amorphous Al2O3 film surface with an areal OH density of 7.2/nm², reaction PhPO3H2 → PC6H6O3* + H* (PhPO3H2 = phenylphosphonic acid), 1.11 nm² cell
functional: r2SCAN+rVV10
remark: not checked against measurements; one patch of a glass that a learned potential made; the slab has a lower form
reaction energy (from the separated reactants to the adsorbed products): -2.56 eV

gaseous SnH3(iPr), name: trihydrido(isopropyl)tin
functional: B2GP-PLYP-D3(BJ)//ωB97X-D3(BJ)
remark: not checked against measurements; the ion is at best metastable
adiabatic electron affinity: -0.61 eV
anion vertical detachment energy: 0.93 eV

Mg/Ti co-substituted wurtzite GaN with cation-site fractions of 8.33% Mg and 8.33% Ti, (0001) film at +2% biaxial strain, one quasi-random Ga40Mg4Ti4N48 cell
functional: DFT-r2SCAN
remark: not checked against measurements
lattice constant a: 3.275 Å
lattice constant c: 5.122 Å

lone Mo adatom on stepped Ru(0001) at the B step (triangular microfacet)
functional: r2SCAN+rVV10
remark: this method missed its lab check on barriers; the slab's magnetism may be an artefact
hopping barrier on the upper terrace: 0.594 eV
hopping barrier along the step's foot: 0.740 eV
barrier for descending the step by a hop, from its upper edge: 0.894 eV
Ehrlich-Schwoebel barrier by a hop (descent saddle less terrace saddle): 0.562 eV
barrier for descending the step by exchange, from its upper edge: 0.489 eV
Ehrlich-Schwoebel barrier by exchange (descent saddle less terrace saddle): 0.157 eV

ZnInGaO4 (space group R3m), V on In's site, ordered model, charge +2, no free-carrier scattering, 1e20 defects/cm³, averaged over directions
functional: r2SCAN + T-matrix and Boltzmann transport
remark: this method missed its lab check on dopants that give free carriers; the change in the bonds probably reaches beyond the atoms calculated; the real, disordered material conducts heat much less well
lattice thermal conductivity at 300 K (with only the defect's mass change): 23.6 W/(m K)

Ir3Si (space group I4/mcm), r2SCAN structure
functional: PBEsol + Boltzmann transport with a constant mean free path
remark: the same calculation in r2SCAN missed its lab check; the mean Hall coefficient's sign depends on the scattering that is assumed
ordinary weak-field Hall coefficient at 295 K (negative if electron-like) (field along a): 0.783 ×10⁻¹⁰ m³/C
ordinary weak-field Hall coefficient at 295 K (negative if electron-like) (field along c): 1.93 ×10⁻¹⁰ m³/C
ordinary weak-field Hall coefficient at 295 K (negative if electron-like) (averaged over directions): 1.17 ×10⁻¹⁰ m³/C

HF* dissociation to F* and H* on the Si/Ti-terminated Ti5Si3(0001) surface
functional: harmonic transition-state theory on RPBE//rev-vdW-DF2
remark: its magnetic state may differ from rev-vdW-DF2's; the program warned about an electronic state
log10 of the backward rate constant in s⁻¹ (300 °C, per site at unit coverages): -12.9

bare monoclinic HfO2(-111), reaction Hf* + ZrCl4(g) → [1 Zr in Hf's place]* + HfCl4(g) at a top Hf atom (originally bonded to 6 O), 1.31 nm² cell
functional: HSE06-D3(BJ)//r2SCAN+rVV10
remark: not checked against measurements
reaction energy of the conversion: -0.05 eV

gold (space group Fm-3m), isolated 0.95 nm thick (111) slab, 4 atomic layers
functional: RPBE on rescaled r2SCAN geometries
remark: not checked against measurements
excess energy over the bulk crystal (0 K): 0.124 eV/atom
excess energy per nominal surface area (0 K): 0.52 J/m²

reaction Mo(N(CH3)2)4(g) + 7/4 CH3OH(g) → Mo(s) + HN(CH3)2(g) + 7/4 CO(g) + 3/2 N2(g) + 6 CH4(g)
functional: ωB97M-V with measured sublimation enthalpies
remark: this method missed its lab check
reaction enthalpy at 298 K: -4.50 eV

interstitial Ru atom in amorphous hydrogenated silicon nitride, a-SiN:H, containing 20 at.% H, mean over cells' lowest sites
functional: HSE06 on r2SCAN geometries
remark: not checked against measurements; the glass is a bond-switching model
transition level above valence band (+2/+1): 1.51 eV
transition level above valence band (+1/0): 1.97 eV
transition level above valence band (0/-1): 3.10 eV

unsupported 6-cation-layer (100) slab cleaved from ferroelectric o-HfO2 (Pca21), polar axis c, 1×2 cell, bare, doped with 2 Gd for Hf and 1 O vacancy per 51 Å² cell, dopants in the outermost cation layer
functional: r2SCAN+rVV10
remark: not checked against measurements; the doped film is only metastable
mean effective coordination number of Gd: 4.55
mean bond length of Gd: 2.226 Å
mean Bader charge of Gd: 2.09 e
shortest distance from Gd to Gd: 4.14 Å
shortest distance from Gd to O vacancy: 2.08 Å
mean change in the bond vectors far from the dopants: 0.01 Å

Si-substituted perovskite CaTiO3 (1 Si on Ti sites per 8 formula units), stress-free, space group P-1, pseudocubic axes a ≤ b ≤ c, single domain at 0 K and fixed strain
functional: DFT (LDA)
remark: the same calculation in r2SCAN+rVV10 missed its lab check; functionals disagree over twofold along one direction; r2SCAN+rVV10 overestimates undoped CaTiO3's permittivity
mean static permittivity: 109
static permittivity along a: 102
static permittivity along b: 110
static permittivity along c: 117

rutile TiO2 with 2 Al for Ti and 1 O vacancy in 16 formula units, lowest arrangement found, (110) film at -1% biaxial strain, space group Fmm2
functional: HSE06 on r2SCAN+rVV10 geometries
remark: not checked against measurements; the rutile cell can't hold a distortion that may lower it; for one orientation of the dopants
calculated band gap: 3.54 eV

acetic acid adsorbed on AlN(0001), with NH2 on three in four of the top Al atoms and NH3 on the rest, coverage 1.00 per nm², intact
functional: r2SCAN+rVV10
remark: the slab has an unscreened polarization field; at best metastable, as a reacted form is lower in r2SCAN+rVV10
net Bader charge on the adsorbate: -0.09 e
vacuum level shift on adsorption: 0.05 eV

iridium (space group Fm-3m), interstitial H atom (H(i))
functional: RPBE + defect scattering theory
remark: spin-orbit coupling would change it
residual resistivity in the dilute limit: 0.215 μΩ cm per at.%

fluorinated bixbyite In2O3(111) with 3.4 bridging F per nm², after 0.6 O per nm² were each swapped for 2 F, 1.78 nm² cell
functional: RPBE//r2SCAN+rVV10
shift of the vacuum level from the unmodified surface (against the potential deep in the slab): 0.02 eV

the aqueous oxidation of the Si-H bond of Si(OSiH3)(SiH3)2-H (a cluster model of silicon's native oxide) by H2O2, 3 further explicit waters, etchant at 1 mol/L, multistep oxidation
functional: LC-ωPBE-D3(BJ)/SMD//B3LYP-D4
remark: this method missed its lab check; the change with temperature is unreliable
log10 of the Eyring rate per bond in s⁻¹ (80 °C, 1 mol/L of etchant): -10.2

SiH2Cl2(a) → SiH2Cl(a) + Cl(a) on the Ni(111) facet
functional: rev-vdW-DF2
remark: this method missed its lab check; it probably has a faster way to split; only an estimate, as no saddle converged; a reactant or product has no intact minimum
energy of the transition state relative to the gas-phase reactant: -0.30 eV

a-Si3N4 with 4.3 NH2/nm² and 4.3 NH/nm², acetic acid adsorbed, 1.16 nm² cell
functional: optB88-vdW//r2SCAN+rVV10
remark: not checked against measurements; one patch of a glass that a learned potential made; the slab has a lower form
molecular adsorption energy (negative if bound): -1.04 eV

gas-phase reaction AlF3 + HI → AlF2I + HF
functional: ωB97X-D3(BJ)
reaction entropy at 298 K and 1 bar: 8.3 J/(mol K)
zero-point contribution to the reaction enthalpy: 6.1 kJ/mol

interstitial H near the interfaces of the ZrO2/SiO2/Si(001) structure, 1.0 Å into the Si from interface 1, the upper (001) face of Si against SiO2, bonded to 2 Si at charge +1, bonded to 1 Zr at charge -1
functional: HISS
remark: one site in one model; a metastable level in HSE06; a lower state of another sort isn't counted; the same calculation in HSE06 missed its lab check
transition level above valence band of Si (+1/0): 1.35 eV

the gas-phase dissociation Ga(OH)2 → Ga(OH) + OH
functional: B2GP-PLYP-D3(BJ)//ωB97X-D3(BJ)
remark: not checked against measurements
bond dissociation energy at 0 K: 2.16 eV

clean Si0.75Ge0.25(001)-2×1, reaction SiH3CH3(g) → SiH2CH3* + H* (dissociative adsorption) at the two atoms of one dimer (bare Si and bare Si), 2.41 nm² cell
functional: transition-state theory on rev-vdW-DF2//r2SCAN+rVV10
remark: r2SCAN+rVV10 missed its lab check on barriers; one random arrangement of the alloy
log10 of the rate constant of crossing the barrier in s⁻¹ (from the adsorbed state, 800 °C): 10.2
log10 of the rate constant of crossing the barrier in s⁻¹ (from the adsorbed state, 1000 °C): 10.6

Si0.5Ge0.5(100)-(2×1), with one H on each dimer atom, etch step (*Ge)(*GeH)(*Si)SiF + HF(g) + H2O(g) → (*GeH)(*Si)SiF2 + *GeH + H2O(g) (HF breaking the Si-Ge back bond, with H2O as the proton's relay), at the Si that starts bonded to F at 1.61, Si at 2.36, Ge at 2.39 and Ge at 2.46 Å, whose 2.39 Å bond breaks, 1.22 nm² cell
functional: r2SCAN+rVV10
remark: one random arrangement of the alloy; the saddle covers only a later part of the step
lower bound on the transition state's imaginary frequency: 217 cm-1

O-site vacancy in amorphous quaternary In–Ga–Zn–O, In:Ga:Zn = 10:1:1, 177-atom sample no. 6
functional: HISS
remark: a learned potential made the glass; not checked against measurements; corrected for the glass's own relaxation
transition level below conduction band (+2/0, between each charge's most stable site): -0.22 eV

one Au atom on a free-standing trigonal-prismatic (1H) MoTe2 monolayer lacking one Te atom in the upper face and the Te atom directly beneath it
functional: r2SCAN+rVV10
remark: this method missed its lab check
binding energy (at its deepest site, against the free atom, positive if bound): 3.28 eV
energy relative to the free atom (at the transition state for passing through): -2.60 eV
energy relative to bulk Au (at its deepest site): 0.54 eV
energy relative to bulk Au (at the transition state for passing through): 1.21 eV
energy relative to an adatom on the pristine sheet (at its deepest site): -1.89 eV
energy relative to an adatom on the pristine sheet (at the transition state for passing through): -1.21 eV

gas-phase dissociation Ru(CO)4(NMe3) → Ru(CO)3(NMe3) + CO
functional: r2SCAN-D4//ωB97X-D3(BJ)
remark: not checked against measurements
bond dissociation energy at 0 K: 1.34 eV

the gas-phase dissociative ionization e⁻ + SiHEt → SiH + C2H5⁺ + 2 e⁻
functional: PBE0-D3(BJ)//ωB97X-D3(BJ)
remark: not checked against measurements
thermochemical threshold energy at 0 K: 11.04 eV

gaseous MoO2(OSi(OH)(OSiH3)2)Br
functional: ωB97X-D3(BJ)
dipole moment: 1.95 D

rearranged configuration of a-SiO2 with surface OH after HF adsorption at 1.4 molecules/nm², 1.45 nm² cell
functional: HSE06//r2SCAN+rVV10
remark: a rebuilt layer, which a real surface needn't reach; one patch of a glass that a learned potential made
highest occupied level of the slab's upper half (relative to vacuum): -9.12 eV
lowest unoccupied level of the slab's upper half (relative to vacuum): -1.62 eV

third intermediate in the aqueous cleavage of the Si-C bond of Si(OH)3-CH2SiH3 (a cluster model of SiC or SiCO) by acid hydrolysis with H3O⁺, 3 further explicit waters, etchant at 1 mol/L, dissociative path; at this point: with the bond broken and nothing in its place
functional: B3LYP-D4/C-PCM
Si-C distance (bond to the leaving group): 3.731 Å